Formula, System, Theory, Remark, Harmonic wavenumber of the band's lowest mode [cm-1], Harmonic wavenumber of the band's highest mode [cm-1], Harmonic wavenumber (as seen by a field normal to the surface) [cm-1], Harmonic wavenumber (as seen by a field parallel to the surface) [cm-1]
amorphous SiO2 with 4.1 OH per nm², "band of the Si-O stretch of OH bonded to Si (mixed with the motion of the slab's own bonds; 4 modes per cell) at the reacting site before the step O-H* + SiMe3(NC4H8) → O-SiMe2(NC4H8)* + CH4, 1.5 nm² cell", r²SCAN+rVV10, "such values missed their lab check in r2SCAN+rVV10; one small patch, and a learned potential made the glass", 947, 987, 978, 970